Calculated properties

[DFT-r2SCAN] monolayer MoS2 containing F_S substitutional defects at 2.9 nm⁻², recoil ejection of MoF from the surface, kick along the outward normal to the group MoF as a whole with ligands that it shared with its neighbours, which has 3 Mo-S, 2 Mo-F and 1 F-Mo bonds to the surface and whose Mo lies 1.51 Å below the highest atom, 1.40 nm² cell at 0 K: mean Bader charge on the bonded F neighbors before the kick = -0.67 e, mean Bader charge on the bonded Mo neighbors before the kick = 1.20 e, mean Bader charge on the bonded S neighbors before the kick = -0.59 e
[binary-encounter-Bethe (BEB) theory on G0W0 levels//ωB97X-D3(BJ)] gaseous SnF4(NCMe), name: (acetonitrile)tetrafluorotin (remark: not checked against measurements): Maxwellian electron-impact ionization rate coefficient at Te = 2 eV = 5.3e-17 m³/s, Maxwellian electron-impact ionization rate coefficient at Te = 3 eV = 8.3e-16 m³/s, Maxwellian electron-impact ionization rate coefficient at Te = 5 eV = 8.8e-15 m³/s, Maxwellian electron-impact ionization rate coefficient at Te = 10 eV = 6.5e-14 m³/s
[LAK on r2SCAN geometries] amorphous indium gallium zinc oxide with an atomic ratio of In:Ga:Zn = 2:1:2, Ga atom (bonded to 4 O; to 5 O without the defect; 2.06 Å from the defect) at an O vacancy (charge +2; the missing O was bonded to 2 In, 1 Ga and 1 Zn; nearest metals Ga at 2.1 Å, Zn at 2.4 Å, In at 2.4 Å, In at 2.7 Å and Ga at 3.0 Å) (remark: such values missed their lab check; a learned potential made the glass; includes a lasting rearrangement of the glass): ⁷¹Ga quadrupolar coupling constant C_Q = -21.1 MHz
[ωB97M-V/SMD//B3LYP-D4 with no outer waters] reaction [Ru(C2H7NO)(H2O)4]²⁺ + C2H7NO ⇌ [Ru(C2H7NO)2(H2O)2]²⁺ + 2 H2O in aqueous solution, ligand, in any protonation state: ethanolamine (remark: this method missed its lab check; the method's mean absolute error on like measurements is 9.3 log units): log10 K_assoc at T = 25 °C = 11.4, standard Gibbs free energy change for the reaction at 25 °C = -65.3 kJ/mol